Computed values

MnFeCo4Ga2 (R-3m), R-3m order with 50% unlike pairs; MACE-MPA-0 (machine-learned potential); VRH shear modulus G 89.31 GPa; modulus of elasticity (Hill average) 229.4 GPa; C11 328.8 GPa; C12 118.0 GPa; C13 92.02 GPa; C33 332.5 GPa
Hg6Se4TeS (C222); Stillinger-Weber (force field); VRH shear modulus G 18.59 GPa; modulus of elasticity (Hill average) 49.86 GPa; VRH Poisson's ratio 0.341; longitudinal acoustic velocity (polycrystalline average) 3.072 km s⁻¹; speed of sound (shear waves, polycrystal) 1.509 km s⁻¹; θD from elastic constants 165.3 K
HgZn4S2Te3 (No. 160); Stillinger-Weber (force field); VRH shear modulus G 27.95 GPa; modulus of elasticity (Hill average) 75.10 GPa; C11 134.4 GPa; C12 69.58 GPa; C13 53.26 GPa; C33 108.0 GPa
Sc2SbSe (No. 59); PET-OMAD-S (machine-learned potential); VRH shear modulus G 41.74 GPa; modulus of elasticity (Hill average) 105.7 GPa; VRH Poisson's ratio 0.266; longitudinal acoustic velocity (polycrystalline average) 4.947 km s⁻¹; speed of sound (shear waves, polycrystal) 2.795 km s⁻¹; θD from elastic constants 327.4 K
Ag2CdSiSSe3 (No. 8); MACE-MPA-0 (machine-learned potential); VRH shear modulus G 12.83 GPa; modulus of elasticity (Hill average) 35.22 GPa; VRH Poisson's ratio 0.372; longitudinal acoustic velocity (polycrystalline average) 3.540 km s⁻¹; speed of sound (shear waves, polycrystal) 1.596 km s⁻¹; θD from elastic constants 181.4 K
PbCd4Se5 (No. 82); DFT (PBEsol); VRH shear modulus G 8.26 GPa; modulus of elasticity (Hill average) 23.42 GPa; C11 56.27 GPa; C12 41.82 GPa; C13 43.43 GPa
HfRuBr6 (No. 162); rev-vdW-DF2; VRH shear modulus G 8.91 GPa; modulus of elasticity (Hill average) 22.07 GPa; C11 21.16 GPa; C12 5.10 GPa; C13 7.11 GPa
FePdMg2N (No. 123); MACE-MPA-0 (machine-learned potential); VRH shear modulus G 46.15 GPa; modulus of elasticity (Hill average) 119.6 GPa; C11 137.8 GPa; C12 47.04 GPa; C13 88.08 GPa; C33 200.2 GPa
Sc2VNiO6 (No. 14); MACE-MPA-0 (machine-learned potential); VRH shear modulus G 60.35 GPa; modulus of elasticity (Hill average) 163.3 GPa; VRH Poisson's ratio 0.353; longitudinal acoustic velocity (polycrystalline average) 7.534 km s⁻¹; speed of sound (shear waves, polycrystal) 3.594 km s⁻¹; θD from elastic constants 549.5 K
V3Mo4 (No. 139); PET-OMAD-S (machine-learned potential); VRH shear modulus G 62.54 GPa; modulus of elasticity (Hill average) 171.5 GPa; C11 361.2 GPa; C12 150.7 GPa; C13 152.6 GPa; C33 361.7 GPa
CdBi2S4 (No. 166); PET-MAD-S 1.6+D3(BJ) (machine-learned potential); VRH shear modulus G 23.22 GPa; modulus of elasticity (Hill average) 58.99 GPa; C11 93.71 GPa; C12 32.54 GPa; C13 24.68 GPa; C33 52.33 GPa
Rh7Ag (No. 225); GFN1-xTB (tight binding); VRH shear modulus G 47.41 GPa; modulus of elasticity (Hill average) 130.8 GPa; C11 251.4 GPa; C12 146.2 GPa; C44 44.22 GPa; VRH Poisson's ratio 0.380